First-principles data

Compound; Space group; Theory; Optical dielectric constant calculated with r2SCAN
RbTm5TeS7; Cm; r²SCAN; 5.45
Sr2Ag2SeSF2; P4/nmm; r²SCAN; 4.91
Sr5Ca3Nb8Si4O28; P1; r²SCAN; 5.60
CdZn4Te4S; Imm2; r²SCAN; 7.39
ZnIn2SnN4; Pmn21; r²SCAN; 8.64
BiTeO4; Cc; r²SCAN; 5.27
RaAg2SnS4; I222; r²SCAN; 5.69
LiSrAs; Pnma; r²SCAN; 7.64
Ca4H5(NH)(NH2); Pmc21; r²SCAN; 3.60
Li2MgO2; P-3m1; r²SCAN; 2.88
Cd4ZnTe5; R3m; r²SCAN; 7.61
MgGa2Te4; I-4; r²SCAN; 7.74